Simulation summary

According to PBEsol, C at the Σ17 (410)[001] symmetric tilt grain boundary in fcc Cu (1.26 solute atoms per nm²) (remark: the same calculation in r2SCAN missed its lab check) has a segregation energy at the most stable site, relative to the most stable site in bulk Cu (negative = bound) of -0.98 eV.